Formula, Space group, System, Functional, Calculated smallest direct gap [eV]
Cu₂ZnGa₂S₅, Cm, -, HSE06, 1.726
Sr₂Cu₂HfSe₅, C2/m, -, HSE06, 1.060
AuCuIn₂Se₂Te₂, C2, on the lattice of AgCuIn2Se2Te2, HSE06, 0.260
GeGaBiSe, P3m1, -, revPBE0, 1.146